DFT results

The N-Sr pair (N_{O}–Sr_{Hf}) in ferroelectric orthorhombic HfO₂ (charge +1, at a 3-fold site of O, C1 symmetry) was studied in PBEsol at r2SCAN's lattice (remark: the structure may be metastable in r2SCAN), where its ⟨d(N–O)⟩ over 2 O neighbors of the defect N equals 1.462 angstrom.
The N-Na pair (N_{O}–Na_{Zn}) in wurtzite ZnO [No. 186] (charge +4, C1 symmetry) was studied in PBEsol at r2SCAN's lattice (remark: further local modes may be missing), where its ⟨d(N–O)⟩ over 2 O neighbors of the defect N equals 1.260 angstrom.
The Hf-N pair (Hf_{Zr}–N_{O}) in monoclinic ZrO₂ [No. 14] (charge +4, at a 3-fold site of O, C1 symmetry) was studied in r2SCAN, where its ⟨d(N–O)⟩ over 2 O neighbors of the defect N equals 1.362 angstrom and its total magnetic moment (spin contribution) equals 1 Bohr magnetons.
The N-vacancy pair (N_{O}–V_{La}) in rhombohedral perovskite LaAlO₃ (charge +1, C1 symmetry) was studied in r2SCAN, where its ⟨d(N–O)⟩ over 2 O neighbors of the defect N equals 1.387 angstrom and its total magnetic moment (spin contribution) equals 1 Bohr magnetons.
Within r2SCAN, Al on Y's site next to N on O's site in cubic Y2O3 [Ia-3] (charge +3, C1 symmetry) is found to have a ⟨d(N–O)⟩ over 2 O neighbors of the defect N of 1.493 angstrom, a ⟨d(Al–O)⟩ over 3 O neighbors of the defect Al of 1.773 angstrom and a total magnetic moment (spin contribution) of 0 Bohr magnetons.
The N-Y pair (N_{O}–Y_{Hf}) in ordered Hf₀.₅Zr₀.₅O₂ [No. 7] (polar orthorhombic phase, Hf and Zr in alternate (001) planes, charge +3, at a 3-fold site of O, C1 symmetry) was studied in r2SCAN, where its ⟨d(N–O)⟩ over 2 O neighbors of the defect N equals 1.349 angstrom and its total magnetic moment (spin contribution) equals 1 Bohr magnetons.